DFT results

r2SCAN on HSE06 geometries predicts that Al-site W (W_Al) in aluminium nitride (charge +1, spin 1, about C3v symmetry, nucleus: N with 3 Al at 1.90 to 1.92 Å and 1 W at 1.97 Å, 1.97 Å from the atom with the most spin, mean of 3 alike) (remark: in a test radical the isotropic part was over 25% off the all-electron value) has an isotropic ¹⁴N hyperfine coupling a of 0.60 MHz and an axial ¹⁴N hyperfine coupling b (A∥ = a + 2b) of 1.47 MHz.